Simulation summary

[PET-MAD-S 1.6 (machine-learned potential)] Ga₃In₂AsSb₄ [R3m] (remark: without LO-TO splitting): top zone-centre optical mode = 246 cm⁻¹
[HSE] GaBa₄O(110) slab [Pmn2₁], 12.4 Å film: DOS within ~0.2 eV of E_F = 0.695 states/eV per atom
[GGA-PBEsol] Sn₂Mg₂Ca₂Ba(10-11) slab [R-3m], 13.0 Å film: average nearest-neighbor distance ⟨d_NN⟩ = 3.114 Å, height difference between the highest and lowest nuclei in the film = 12.25 Å, shortest nearest-neighbor distance = 2.894 Å
[LDA] Ag2Cu2In [R-3m]: DOS within ~0.2 eV of E_F = 0.283 states/eV per atom
[GGA-PBEsol] ferroelectric orthorhombic ZrO₂, Re-for-Zr substitution, 1 in 8: total magnetization of the cell = 3 μ_B
[r²SCAN] TiTa2W5 [I4/mmm], neutral W-on-Ti antisite, 32-atom cell: DOS within ~0.4 eV of E_F = 0.715 states/eV per atom
[r²SCAN] CoRhScSi₂ [I-4m2], neutral Rh-on-Co antisite defect, 25-atom cell: DOS within ~0.4 eV of E_F = 0.427 states/eV per atom
[r²SCAN] Y₂Ge₃ [Immm]: E_form = -0.82 eV/atom
[rev-vdW-DF2] BaGa3Al [I4mm], (100) surface, 11.4 Å film (remark: doubtful: it includes the strain energy of another functional's geometry): surface formation energy = 0.82 J m-2
[AM05] delafossite InAgO₂ [R-3m], Hg-for-In substitution, 1 in 7 (remark: doubtful: it includes the strain energy of another functional's geometry): ΔE_sub = 4.18 eV
[r²SCAN] InY₃O₆ [R-3], Ti-for-Y substitution, 1 in 12: total magnetization of the cell = 1 μ_B, maximum site-projected spin moment = 0.739 μ_B
[PBEsol+DMFT] W₃NbS₈ [R-3m]: long-time d-shell moment in the paramagnet (maximum over sites) = 0.054 μ_B, maximum short-time (τ = 0) d-shell moment = 1.676 μ_B, QP mass enhancement = 1.012
[r²SCAN] Cu₅Pt₆W [Cmmm]: E_form = -0.22 eV/atom
[SCAN+rVV10] In₂Hg₂Sr(100) slab [I4/mmm], 4.6 Å film: work function = 3.99 eV
[HSE] NiPd₃Si₄ [Pm], neutral Pd monovacancy (site 3 of 3), 32-atom cell, from the pure elements (remark: doubtful: it includes the strain energy of another functional's geometry): ΔE_f = 2.40 eV
[LDA] Al₄Cr(101) slab [I4/m], 12.1 Å film: magnetic moment per atom = 0.13 Bohr magnetons per atom
[MEAM (force field)] Cu₄Ni₅(001) slab [I4/mmm], 3.5 Å film: surface formation energy = 1.62 J m-2
[LDA] PbBeMgGeP₄ [I-4]: CBM effective mass = 0.32 mₑ
[GGA-PBEsol] RbVCl6 [C2/m], (010) surface, 13.8 Å film: ionization potential = 7.12 eV
[LDA] CuYbSb [P6₃/mmc], Ag-for-Cu substitution, 1 in 8 (remark: doubtful: it includes the strain energy of another functional's geometry): ΔE_sub = 0.12 eV
[mBJ] YBaF₅ [P4/mmm], neutral Ba monovacancy, 28-atom cell: computed largest gap near E_F = 7.315 eV, computed energy gap between occupied and unoccupied states = 0.479 eV
[GGA-PBEsol] PtZr₂Si₂ [Immm], neutral Zr-on-Si antisite defect, 35-atom cell: DOS within ~0.4 eV of E_F = 0.542 states/eV per atom
[OFR2] Ta₃Zr₂Si₄ [P2₁/c]: DOS within ~0.4 eV of E_F = 0.349 states/eV per atom
[PET-OMat-S (machine-learned potential)] Ag₃Au₃Mg₂ [Immm]: minimum optical phonon frequency ω_min at the Γ point (imaginary modes negative) = 14.52 cm⁻¹
[HSEsol+SOC] NiAu5, (100) film, about 13 Å thick ({100} on the underlying tetragonal axes), with Ag for the outermost Au: DOS within ~0.2 eV of E_F = 0.357 states/eV per atom
[PET-OMAD-S (machine-learned potential)] Mo₁₀W₄NbTa [P4/mmm]: E_form = -0.05 eV/atom
[HSE] Ru₁₂NbTa₃ [Im-3m]: compression modulus = 312 GPa
[GGA-PBEsol] Mo₄Ti₃HfC₈ [P2/m], neutral C monovacancy (site 1 of 3), 32-atom cell, from the pure elements: ΔE_f = -0.31 eV
[r2SCAN+D3(BJ)] CuYF₆ [R-3], neutral interstitial O, 32-atom cell: total magnetization of the cell = 8 μ_B, maximum site-projected spin moment = 1.266 μ_B
[r²SCAN] Pb₃CoZr₅ [P6₃/mcm], Au-for-Co substitution, 1 in 4 (remark: doubtful: a missing or small moment may come from starting with too little spin, or none): ΔE_sub = -1.11 eV
[HSE] Ru₃HfC [Pm-3m], Sc-for-Hf substitution, 1 in 8: DOS within ~0.4 eV of E_F = 0.211 states/eV per atom
[HISS+SOC] Hf₂S₃Se [Pm], 2D form, 1 layer: CBM effective mass = 0.40 mₑ